r2SCAN+rVV10 gives HCHO adsorbed on OH-terminated amorphous HfO2 (6.7 OH nm⁻²) (coverage 0.84 per nm², reacted: CH3O2 (with OH from the surface, on Hf)) (remark: not checked against measurements; one small patch, and a learned potential made the glass; other products may be lower) a reactive adsorption energy from the gas (negative if exothermic) of -1.12 eV.
DD-r2SCAN predicts that a vacancy of O in hexagonal La2O3 in P-3m1 (on the O site with 4 La neighbours at a mean 2.39 Å, net spin 0 μB at charge +2 and 1 μB at charge +1, in a metastable form at charge +1) (remark: from an extrapolated curve; such barriers missed their lab check, and real ones can be far lower) has a classical activation energy for electron capture at charge +2, from the CC diagram of 0.10 eV.